First-principles data

Calculations on Cs2Cd2SPo2 (C2/m) with M06-HF yield a theoretical band gap of 6.64 eV.